Simulation summary

- orthorhombic Ni$_8$P (Cmmm, no. 65): DFT (LDA) formation enthalpy -0.19 eV per atom
- monoclinic Ba$_2$Zr$_2$TiO$_8$ (Cm, no. 8): DFT (r2SCAN) density 5.79 g/cm³, decomposition energy ΔE$_d$ (compound minus competing phases) 58 meV/atom, cohesive energy 6.80 eV per atom
- monoclinic PaOI$_3$ (C2/m, no. 12): r²SCAN+rVV10 formation enthalpy -1.89 eV per atom
- tetragonal K$_2$BaSiTe$_4$ (P$\bar{4}$2$_1$c, no. 114): hybrid DFT (HSE06) computed E$_g$ (direct) 1.97 eV, computed band-gap energy (incl. SOC) 1.86 eV
- hexagonal Hf$_6$Sn$_3$C$_4$ (P6$_3$/mmc, no. 194): DFT-PBEsol shear elastic modulus 95 GPa, Young modulus 236 GPa
- MgCd3Sb8Si2Br16 (P3m1), interstitial H: r²SCAN+rVV10, against HSE06's band edges donor depth below E$_c$ 1.00 eV, acceptor level above the VBM 0.41 eV, trap depth of the deepest defect level, relative to the nearest band edge 0.41 eV, formation energy of H_i⁺ at the VBM 1.32 eV
- cubic Cs$_4$ZnSe$_3$ (P2$_1$3, no. 198), (211) surface: r²SCAN+rVV10 surface energy per unit area 0.32 J/m^2
- orthorhombic Hf$_3$S$_4$ (Cmmm, no. 65): DFT (r2SCAN) density 8.33 g/cm³, decomposition energy ΔE$_d$ (compound minus competing phases) 99 meV/atom, cohesive energy 6.06 eV per atom, density of states at the Fermi level 0.40 per eV per atom
- Co3RhIr2 (P-62m): DFT (r2SCAN) density 14.39 g/cm³, cohesive energy 5.64 eV per atom, density of states at the Fermi level 0.737 per eV per atom
- rhombohedral Bi$_6$IrO$_{12}$ (R$\bar{3}$, no. 148): DFT (r2SCAN) formation enthalpy -1.18 eV per atom
- orthorhombic RbAuSe (Cmcm, no. 63): hybrid DFT (HSE06) computed E$_g$ (direct) 2.99 eV, computed band-gap energy (incl. SOC) 2.55 eV
- orthorhombic TbErBr$_3$ (Pbam, no. 55): r²SCAN+rVV10 Wulff-shape surface energy Σγ_hkl A$_{hkl}$/ΣA_hkl 0.18 J/m^2, Wulff area fraction of the main facet family 73 %, equilibrium crystal shape (ECS) flatness 1, Wulff shape elongation 5.4, formation energy of a 5-nanometer particle -1.657 eV per atom
- NdYZn2As2O2 (R3m, No. 160): DFT (r2SCAN) average volume per atom 18.1 A^3/atom
- orthorhombic Tl$_2$GeO$_3$ (Cmce, no. 64): DFT (r2SCAN) shear elastic modulus 12 GPa, Young modulus 30 GPa
- BeF2 (C2/m), (110) surface: r²SCAN+rVV10 surface energy per unit area 0.17 J/m^2
- Ca2PN3 (Cmce): DFT (r2SCAN) average volume per atom 12.5 A^3/atom
- Pd7Se2 (P21/c), (012) surface: DFT (r2SCAN) work function 4.96 eV
- Li3In5O9 (Cm): hybrid DFT (HSE06) computed E$_g$ (direct) 3.04 eV, computed band-gap energy (incl. SOC) 3.04 eV
- tetragonal Ti$_7$TaO$_{16}$ (P$\bar{4}$2m, no. 111): DFT (r2SCAN) total magnetic moment per atom 0.00 μB/atom
- Ti15Ga5Sn4 (Cmcm): DFT (r2SCAN) density 6.07 g/cm³, decomposition energy ΔE$_d$ (compound minus competing phases) 30 meV/atom
- Hf2TiNb4C5 (P-1): a learned potential, on a structure that the potential relaxed and DFT didn't MLIP-relaxed volume (no DFT relaxation) 13.03 A^3/atom, E$_f$ (MLIP energy and geometry, not DFT-relaxed) -0.779 eV per atom, energy relative to competing phases from a machine-learning potential, on a geometry optimized with the potential but not with DFT 52 meV/atom
- Ca4Bi2O (Pnma): DFT (r2SCAN) B$_0$ 39 GPa
- orthorhombic carborundum (Cmc2$_1$, no. 36): hybrid DFT (HSE06) total magnetic moment per atom 0.00 μB/atom
- NaIn2SbN4 (Pmn21): r²SCAN+rVV10 density 5.81 g/cm³, decomposition energy ΔE$_d$ (compound minus competing phases) 155 meV/atom, cohesive energy 3.61 eV per atom
- Bi2GeO5 (Cmc21): hybrid DFT (HSE06) formation enthalpy -1.38 eV per atom
- orthorhombic Ta$_3$B$_4$ (Immm, no. 71), (112) surface: DFT (r2SCAN) surface energy per unit area 2.75 J/m^2
- monoclinic MgNiIr$_5$CdB$_2$ (P2/m, no. 10), (100) surface: PET-MAD, on structures that it relaxed and DFT didn't (remark: on the NiIr2 side of (100), O next to Ni, H to Ir) MLIP activation barrier E$_a$ for dissociation of adsorbed H$_2$O at MLIP-optimized geometries 0.66 eV, transition-state energy for H$_2$O dissociation (MLIP energies and geometries) -0.24 eV
- tetragonal Nb$_3$Co$_2$Au$_3$ (P4/mmm, no. 123): DFT (r2SCAN) total magnetic moment per atom 0.00 μB/atom
- rhombohedral SrPtF$_6$ (R$\bar{3}$, no. 148): r²SCAN0 computed E$_g$ (direct) 6.35 eV, density 5.13 g/cm³, decomposition energy ΔE$_d$ (compound minus competing phases) 28 meV/atom
- HgZnGeS4 (I-4): HSE06+D3 computed E$_g$ (direct) 2.59 eV, computed band-gap energy (incl. SOC) 2.57 eV, density 5.19 g/cm³, decomposition energy ΔE$_d$ (compound minus competing phases) 2 meV/atom
- orthorhombic Ti$_2$VO$_4$ (Imma, no. 74): DFT (r2SCAN) average volume per atom 11.0 A^3/atom
- Ru5H (C2/m), (100) surface: RPBE hydrogen adsorption energy calculated with the RPBE functional 0.15 eV